## InAs (F-43m) with Hg on 3.12% of the In sites (5.6×10²⁰ cm⁻³), periodic array of neutral dopants, at the undoped r2SCAN+rVV10 lattice, no spin-orbit coupling
TASK on r²SCAN geometries results
remark: not checked against measurements
Fermi level position below the valence band maximum: 0.175 eV
EC − EF: 0.747 eV